GaRu5Ta4 [P4/mmm, #123] by r²SCAN -> mean Bader basin volume (Ta) 13.2 Å³, mean Bader basin volume (Ru) 17.7 Å³, mean Bader basin volume (Ga) 11.7 Å³
C14H8S2 [P2_1/c, #14] by r²SCAN+rVV10 -> mean Bader basin volume (C) 11.0 Å³, mean Bader basin volume (H) 6.8 Å³, mean Bader basin volume (S) 23.9 Å³